Simulation summary

TiNbS4 (titanium niobium sulfide) (P6_3/mmc, no. 194); r2SCAN+rVV10; unscreened plasma frequency along b 0.87 eV; unscreened plasma frequency along c 0.07 eV; plasma frequency maximized over polarization directions 0.87 eV